Calculated properties

r2SCAN on r2SCAN+rVV10 geometries run on hydroxylated α-Al2O3(0001), with 15.3 bridging OH per nm², O atom (in CH3AlClO3; bonded to 2 O) of the adsorbed product of the step O-AlMeCl* + O3 → O-AlCl(CH2-OOOH)* (earlier: AlMe2Cl monomer binds at O-H and loses Me as CH4), coverage 0.73 per nm² (remark: the product may have lower forms; less sure, as electrons probably drifted into a level that the hole pulls down) finished: Bader charge of O with the core hole (hole charge included) = 0.05 e, increase in the adsorbate's Bader electron population with the core hole (an overestimate of the charge transfer) = 0.13
r2SCAN meta-GGA run on monoclinic O2Zr (space group No. 14), Au_Zr center, charge +1, atom: O with 3 Zr at 2.07 to 2.14 Å, 2.9 Å from the defect finished: O Bader charge q (ground state) = -1.29 e, change in O Bader charge relative to the perfect crystal = 0.07 e
r2SCAN meta-GGA run on m-HfO2, (Ba_Hf–Ba_Hf) defect complex, charge 0, on the O site with 3 Hf at 2.04 to 2.14 Å, atom: O with 1 O at 1.46 Å, 2 Hf at 2.04 to 2.64 Å and 2 Ba at 2.59 to 2.65 Å, part of the defect finished: O Bader charge q (ground state) = -0.75 e